Simulation summary

Task: estimate the transition-state theory on r2SCAN+rVV10 result for an isolated Co atom adsorbed at the B-type ledge of Ir(111) (triangular microfacet geometry) (remark: this method missed its lab check on barriers).
Answer: periphery-diffusion hopping rate per path along the foot of the step at 25 °C 620 s⁻¹, periphery-diffusion hopping rate per path along the foot of the step at 100 °C 53000 s⁻¹, periphery-diffusion hopping rate per path along the foot of the step at 250 °C 8.3e+06 s⁻¹ and periphery-diffusion hopping rate per path along the foot of the step at 400 °C 1.4e+08 s⁻¹